Computed values

DFT (LDA) run on CdCoSe2 (P-4m2) (remark: not the ground state) finished: largest spin moment on one atom = 2.241 μB, shear modulus (Hill average) = 13.54 GPa, Young's modulus (Hill average) = 34.83 GPa, elastic constant C11 = 62.97 GPa, elastic constant C12 = 19.85 GPa, elastic constant C13 = 18.31 GPa
DFT (r2SCAN) run on BeSnPSb (Cc, monoclinic) finished: elastic Debye temperature = 341.4 K